We ran r²SCAN+rVV10 on magnesium zirconium trioxide (space group #161) and found that its calculated VBM–CBM gap is 5.31 eV.
We ran r²SCAN+rVV10 on rubidium azide (space group #12) and found that its calculated VBM–CBM gap is 4.90 eV.